gaseous Si(GeH3)F3, name: trifluoro(germyl)silane by G0W0@ωB97X-D3(BJ)//ωB97X-D3(BJ) (remark: not checked against measurements) => IE of occupied level 9, numbered from the top with degenerate levels merged 20.2 eV, IE of occupied level 10, numbered from the top with degenerate levels merged 37.7 eV, IE of occupied level 11, numbered from the top with degenerate levels merged 38.5 eV